DFT results

Calculations on the band of the torsion of OH bonded to Si (one mode per cell) at the reacting site after the step O-Ru(C5H5)* + H2O → O-Ru(OH)* + CpH (earlier: RuCp2 binds at O-H and loses Cp as CpH) on α-cristobalite SiO2(101) with a single-silanol density of 4.9 nm⁻² (cell covering 1.6 square nanometres) with rev-vdW-DF2 (remark: such values missed their lab check in r2SCAN+rVV10; the product may have lower forms) yield a harmonic frequency of 761 cm-1.